Simulation summary

HSEsol run on ordered Si0.5Ge0.5 (space group No. 187) (remark: doubtful: it includes the strain energy of another functional's geometry) finished: energy relative to the zinc blende structure = 9.18 meV/atom
HSE06 run on B8 beryllium telluride (remark: doubtful: it includes the strain energy of another functional's geometry) finished: energy relative to the zinc blende structure = 550.1 meV/atom